Computed values

At the r2SCAN on HSE06 geometries level, Mg on Si's site next to a vacancy of O in alpha-quartz SiO2 (P3221) (charge +1, spin 1/2, about C1 symmetry, nucleus: O with 1 Si at 1.57 Å and 1 Mg at 1.80 Å, 2.82 Å from the atom with the most spin) (remark: HSE06, which gave the structure, may spread the hole too far) shows a nuclear quadrupole coupling constant of ¹⁷O of -1.96 MHz and an integrated spin magnetization in the atom's Voronoi volume of 0.111 electrons.
According to r2SCAN+rVV10, a free-standing (112) film of 16 cation layers cut from tetragonal (P42/nmc) ZrO2 (indexed on a 3.6 × 3.6 × 5.2 Å cell, bare) (remark: this method missed its lab check) has a cation interlayer relaxation Δd_7,8 vs. bulk (counted from the surface inward, top and bottom averaged) of 0.3 % and a cation interlayer relaxation Δd_8,9 vs. bulk (counted from the surface inward, top and bottom averaged) of 0.0 %.
At the RPBE//rev-vdW-DF2 level, the reaction Al(dmap)(CH3)* → Al(CH3)* + dmap* on Ni(111) (dmap: 1-dimethylamino-2-propoxide) shows an activation barrier relative to the adsorbed reactant of 1.35 eV.
At the r²SCAN level, an ordered alloy with B on 1 of 8 Al sites in AlN (P63mc) (wurtzite structure, neutral Al7BN8 cell of symmetry P3m1, in shear on (10-10) along [-12-10], other stresses relaxed) shows a volume strain ε_V under 12.6% applied shear strain of -0.1 %.
At the HSE06 level, a vacancy–C defect pair (VN–CSi) in beta-silicon nitride (P6₃/m, No. 176) (charge -2, spin 1/2, on the N site with 3 Si at a mean 1.74 Å, about C1 symmetry, nucleus: Si with 4 N at 1.72 to 1.73 Å, 2.59 Å from the atom with the most spin) shows an integrated spin magnetization in the atom's Voronoi volume of 0.020 electrons, a s-projected spin magnetization within the atom's PAW sphere of 0.006 electrons, a p contribution to the site's PAW-sphere spin magnetisation of 0.009 electrons and a d-orbital spin population in the atom's PAW sphere of 0.002 electrons.
According to r2SCAN+rVV10//rev-vdW-DF2, the reaction Mo((CH3)3CN)2(N(CH3)2)2* + O* → Mo(CH3C(CH2)(CH3)N)((CH3)3CN)(N(CH3)2)2* + OH* on Mo(110) precovered with 9.1 O per nm² (1.75 nm² cell) (remark: the same calculation in rev-vdW-DF2 missed its lab check on clean surfaces' barriers; the layer rearranges into a higher form than its reference, and a lower one may exist) has an E_act vs. separately adsorbed reactants of 1.87 eV.
At the r2SCAN+rVV10 level, (cyclopentadienyl)trimethoxohafnium adsorbed on a full inhibitor layer of bis(dimethylamino)dimethylsilane (bound by SiMe2(NMe2)2 + H* → SiC4H12N* + C2H7N; 1.7 per nm²) on amorphous HfO₂ film surface with an areal OH density of 6.7/nm² (1.19 nm² cell) (remark: one patch of a glass that a learned potential made) shows a d_min(H_mol–H_surf) of 2.08 Å, an elevation of the precursor's Hf above the highest non-hydrogen atom of the undisturbed layer of 0.6 Å and a net Bader charge on the adsorbed molecule of -0.01 e.
At the RPBE//r2SCAN+rVV10 level, gaseous Ga(OCH3)3 (remark: only r2SCAN+rVV10 has a lab check's verdict) shows an E(dimer) − 2E(monomer), per dimer of -1.21 eV.
According to LAK on r2SCAN geometries, an In atom (neighbours O at 2.09, 2.20, 2.24, 2.27 and 2.31 Å; nearest metal Zn at 2.96 Å; 1.83 Å from the defect) at an O vacancy holding one H (charge 0; as H on metal; the missing O was bonded to 2 In, 1 Ga and 1 Zn; nearest metals In at 1.7 Å, In at 1.8 Å, Ga at 2.5 Å, Zn at 2.6 Å and Zn at 3.2 Å) in amorphous In-Ga-Zn oxide (In:Ga:Zn = 2:1:3) (remark: not checked against measurements; a learned potential made the glass; the isotropic part lacks core polarization; this form is never the stable one in HSE06) has a ¹¹⁵In isotropic hyperfine coupling constant of 1386 MHz, a weakest principal hyperfine coupling to the indium-115 nucleus of 1317 MHz, a principal ¹¹⁵In hyperfine coupling constant of intermediate magnitude of 1321 MHz and a largest-magnitude principal value of the ¹¹⁵In hyperfine tensor of 1519 MHz.
At the r2SCAN+rVV10 level, an unsupported 4-cation-layer Hf₀.₅Zr₀.₅O₂ (-111) slab cleaved from the monoclinic P21/c phase (Hf and Zr in alternate planes, bare) (remark: not checked against measurements; the k-mesh can miss a band edge) shows an electron affinity from the bulk CBM, averaged over both surfaces of 2.94 eV.
According to scalar-relativistic r2SCAN, a pair of neutral Ag and La atoms in vacuum (lowest electronic state found, classical scattering by the repulsive part of the potential, by centre-of-mass energy) (remark: not checked against measurements) has a MTCS at 100 eV of 5.27 Å², a MTCS at 300 eV of 3.49 Å², a MTCS at 1000 eV of 2.03 Å² and a MTCS at 3000 eV of 1.10 Å².
According to RPBE ΔSCF on r2SCAN+rVV10 geometries, an N atom (in NH2; bonded to 2 H, and to 2 Ru of the surface) of reacted NH (turned into NH2 (with H from the slab, on Ru)) on (0001) surface of ruthenium with every fcc hollow occupied by one hydrogen atom (coverage 0.99 per nm²) (remark: not checked against measurements; other products may be lower) has a N 1s binding energy shift relative to N bonded to 3 H in gas-phase NH₃, with the work function of the adsorbate-free surface added of -2.50 eV.
At the HSE06 on r2SCAN geometries level, an O atom (bonded to 2 Ga and 1 Zn; 3.05 Å from the defect) at an O vacancy (charge 0; the missing O was bonded to 2 In and 2 Zn; nearest metals In at 1.7 Å, Zn at 1.8 Å, In at 2.4 Å, Ga at 3.0 Å and Zn at 3.5 Å) in InGaZnO₄ in the amorphous state (remark: such values missed their lab check; a learned potential made the glass; includes a lasting rearrangement of the glass) shows an electric quadrupole coupling constant C_Q of the O-17 nucleus of 4.53 MHz.
At the r2SCAN+rVV10 level, polar orthorhombic HfO₂ (space group Pca2_1) with 3.12% of the cations replaced by La and 3.12% by Ta (stress-free, one quasi-random Hf30LaTaO64 cell) shows a Bader charge of La (average) of 2.15 e, a Bader charge of Hf (average) of 2.73 e, a Bader charge of Ta (average) of 3.04 e and a Bader charge of O (average) of -1.36 e.
According to r2SCAN+rVV10, an adsorbed tantalum cluster of 2 atoms on single-layer WSe₂ (unreacted with the surface) (remark: this method missed its lab check; rests on an intact structure that is metastable against reacting with the surface; the heaped form may be barely stable, or a saddle; the flat form isn't level) has an energy of the heaped or upright form less the flat-lying form of 1.01 eV.
According to scalar-relativistic r2SCAN, a pair of neutral Se and In atoms in vacuum (lowest electronic state found, positive if the In end is positive) has a μ(R = 0.3 Å) of 3.20 D, a μ(R = 0.35 Å) of -1.37 D, a μ(R = 0.45 Å) of -2.46 D, a μ(R = 0.5 Å) of -3.41 D, a μ(R = 0.6 Å) of 0.16 D and a μ(R = 0.7 Å) of -1.09 D.
According to r²SCAN, the junction formed by inserting 7 atomic layers of (110)-oriented bcc tantalum between two (110) faces of bcc molybdenum (listed from the bottom up, strained by up to 3.1%, close-packed rows parallel) (remark: an idealized interface) has a net Bader charge of the lower Mo normalized to interface area of -2.3 e/nm², a net Bader charge per unit area of the Ta of 4.5 e/nm² and a net Bader charge per unit area of the upper Mo of -2.3 e/nm².
According to HSE06 on r2SCAN+rVV10 geometries, Si-doped layered hexagonal AlN with charge-compensating cation vacancies (Si on 18.8%, vacancies on 6.25% of cation sites), layers held flat (stress-free, one quasi-random Al36Si9N48 cell) (remark: not checked against measurements) has a valence band offset relative to the wurtzite phase (anion-aligned) of 0.40 eV and a conduction band edge position relative to the wurtzite conduction band edge, aligned at the anions of 0.06 eV.
According to B2GP-PLYP-D3(BJ)//ωB97X-D3(BJ), the gas-phase dissociative ionization e⁻ + ZnEt2(thf) → ZnEt2 + THF⁺ + 2 e⁻ (thf: tetrahydrofuran) (remark: not checked against measurements) has a thermodynamic threshold energy at 0 K of 9.67 eV.
At the r2SCAN+rVV10//rev-vdW-DF2 level, AlCpCl2 adsorbed on Al/Sc-terminated Al3Sc(111) (remark: the same calculation in rev-vdW-DF2 missed its lab check on binding energies; some starts fell apart, so it may be short-lived) shows a harmonic Gibbs free energy of adsorption at 10 Pa and 200 °C of -0.58 eV, a harmonic Gibbs free energy of adsorption at 10 Pa and 300 °C of -0.32 eV and a harmonic Gibbs free energy of adsorption at 10 Pa and 400 °C of -0.06 eV.
According to harmonic transition-state theory on r2SCAN+rVV10//rev-vdW-DF2, the reaction SiHF* → SiH* + F* on Rh(211) (remark: the same calculation in rev-vdW-DF2 missed its lab check on barriers; the slab's lower magnetic state isn't used) has a log10 of the forward rate constant in s⁻¹ at 200 °C of -1.1, a log10 of the forward rate constant in s⁻¹ at 300 °C of 1.4, a log10 of the forward rate constant in s⁻¹ at 400 °C of 3.1 and a base-10 logarithm of the per-site reverse rate constant in s⁻¹ at 300 °C and unit coverages of 3.0.
At the ωB97M-V without VV10//ωB97X-D3(BJ) level, gaseous MoOClBr (name: bromochlorooxomolybdenum) shows a μ of 0.18 D.
At the LDA level, ZrO₂ in the polar orthorhombic Pca2_1 structure with La replacing 12.5% and Si replacing 6.25% of the cations, charge-balanced by vacancies on 3.12% of the O sites (stress-free, one quasi-random Zr26La4Si2O62 cell, single domain, axis 1 the long one and 3 along the polarization as counted from fluorite) (remark: not checked against measurements; the polar phase is strongly distorted) shows an elastic constant C11 of 290 GPa, an elastic constant C22 of 322 GPa, an elastic constant C33 of 312 GPa, an elastic constant C23 of 125 GPa, an elastic constant C13 of 110 GPa and an elastic constant C12 of 127 GPa.
At the LAK with a full core hole on r2SCAN geometries level, an O atom (neighbours Ga at 1.92 Å (which has 4 O), Ga at 1.96 Å (5 O), Zn at 1.99 Å (4 O), In at 2.27 Å (6 O)) in a-In–Ga–Zn–O with cation ratio In:Ga:Zn = 4:1:1 (defect-free, quenched sample 4, 1 eV broadening, energy scale calibrated to ZnO's measured peak) (remark: such values missed their lab check; a learned potential made the glass) shows an O K-edge absorption onset at a cross section of 0.25 Mb of 532.73 eV, an O K-edge XAS centroid (528–548 eV) of 538.59 eV, a X-ray absorption peak energy E_p (O K edge, 1st of 2 peaks) of 534.9 eV and an O K-edge absorption peak energy (2nd of 2 peaks) of 537.6 eV.
At the rev-vdW-DF2 level, the reaction Rh(C2H4)2Cp(g) + Al(N(CH3)2)3(g) → RhAl(s) + CpH(g) + 2 CH3NCH2(g) + 2 C2H4(g) + HCN(g) + H2(g) + CH4(g) (remark: this method missed its lab check, putting depositions too far uphill) shows a reaction energy without zero-point or thermal corrections of 2.62 eV, a reaction free energy at 200 °C with each gas at 1 bar of -2.36 eV, a reaction free energy at 300 °C with each gas at 1 bar of -3.26 eV and a reaction free energy at 400 °C with each gas at 1 bar of -4.16 eV.
According to PBE0-D3(BJ)//ωB97X-D3(BJ), the gas-phase silylation AlH(CH3)2 + Si2Cl6 → AlH(SiCl3)(CH3) + SiCl3CH3 (remark: not checked against measurements) has a molar reaction enthalpy Δ_rH at T = 298 K of -31.3 kJ mol⁻¹.
At the PBEsol level, anatase-phase TiO₂ with 2 Pb substituted for Ti and 2 O atoms removed in a cell of 8 formula units (lowest arrangement found, stress-free, space group P-1, the ideal anatase cell's axes a ≤ b) (remark: not checked against measurements; the anatase cell is probably only metastable) shows a lattice parameter a of 3.694 Å, a unit-cell edge length b of 3.980 Å, a c-axis lattice constant of 10.893 Å, a unit-cell volume per formula unit (V/Z) of 39.69 Å3 and a maximum deviation from 90° of the angles between lattice vectors of 6.1 °.
At the ωB97M-V//ωB97X-D3(BJ) level, the gas-phase ion-pair formation e⁻ + InMe2(nPr) → InMe(nPr)⁺ + CH3⁻ + e⁻ (remark: not checked against measurements) shows a thermodynamic threshold energy at 0 K of 8.34 eV.
According to r2SCAN-D4/SMD//B3LYP-D4 with no outer waters, the aqueous conversion of [Ga(C2H4NO2)(OH)(H2O)3]⁺ (octahedral, singlet, ligand bound by 1 amine N and 1 carboxyl O) to [Ga(C2H4NO2)(OH)(H2O)2]⁺ (trigonal bipyramidal, singlet, ligand bound by 1 amine N and 1 carboxyl O) (balanced by liquid water; ligand, in any protonation state: glycinate) (remark: not checked against measurements) has a change in standard Gibbs free energy at 25 °C of 19.1 kJ mol⁻¹.
According to rev-vdW-DF2 on r2SCAN+rVV10 geometries, Mo single atom + V_S(top) in free-standing 1T-HfS₂ monolayer (remark: the same calculation in r2SCAN+rVV10 missed its lab check) has a −ΔE_ads at the most stable site, relative to the free atom of 4.34 eV, a saddle-point energy for passing through, measured from the free-atom limit of -1.93 eV, an energy at the global minimum site vs. adatom on the pristine sheet of -0.19 eV and an energy relative to an adatom on the pristine sheet at the transition state for passing through of 2.22 eV.
According to LDA on r2SCAN geometries, slip by 1/2[1-10] on (111) in beryllium selenide (F-43m, No. 216) (in the shuffle set) (remark: not checked against measurements) has an unstable stacking-fault energy, also relaxed sideways of 1264 mJ/m².
At the r2SCAN+rVV10 level, 1,2,4-triazole adsorbed on TiN(111), with a full layer of O in the places of the next N, and H on one O in three (coverage 1.08 per nm², intact) (remark: an idealized termination) shows a slab deformation energy of 0.14 eV, an adsorbate deformation energy of 0.05 eV, a ΔE_int of the deformed adsorbate and slab of -1.12 eV and a change in nonlocal dispersion energy on adsorption of -0.22 eV.